Ru2FeSn in Fm-3m | r2SCAN meta-GGA | reflectance at a wavelength of 450 nm: 58 % | reflectance at a wavelength of 550 nm: 61 % | reflectance at a wavelength of 633 nm: 54 % | reflectance at a wavelength of 650 nm: 53 %